Simulation summary

Crystal & Symmetry & System & Functional & E$_{vac}$ − E$_{CBM}$ [eV] \\
\hline
SiSn (001) & Pmma & H-passivated thin film, t = 18.1 Å & DFT (PBE) & 3.99 \\